{"formula": "BaSr3P2Br2", "sg": "Cm, No. 8", "xc": "r2SCAN+rVV10", "number of 5p electrons per barium atom in filled states": 6.0, "Ba 5p-band center vs. VBM (occupied states) [eV]": -12.67, "number of 3p electrons per phosphorus atom in filled states": 5.0, "P 3p-band center vs. VBM (occupied states) [eV]": -0.47, "number of 4p electrons per bromine atom in filled states": 5.8, "Br 4p-band center vs. VBM (occupied states) [eV]": -4.28}
{"formula": "CaMg7Ag5", "sg": "Imm2, No. 44", "xc": "r²SCAN", "number of 4d electrons per silver atom in filled states": 9.9, "EF-referenced center of mass of the occupied Ag 4d partial DOS [eV]": -5.21}
{"formula": "AgGe3Te4", "sg": "Imm2, No. 44", "xc": "r2SCAN+rVV10", "number of 4d electrons per silver atom in filled states": 9.8, "EF-referenced center of mass of the occupied Ag 4d partial DOS [eV]": -4.36, "number of 4s electrons per germanium atom in filled states": 1.8, "EF-referenced center of mass of the occupied Ge 4s partial DOS [eV]": -7.60, "number of 4p electrons per germanium atom in filled states": 2.3, "number of 5s electrons per tellurium atom in filled states": 1.8}
{"formula": "NaCmNb4O12", "sg": "I4/mmm, No. 139", "xc": "r²SCAN", "number of 2p electrons per oxygen atom in filled states": 4.9, "O 2p-band center vs. VBM (occupied states) [eV]": -2.64}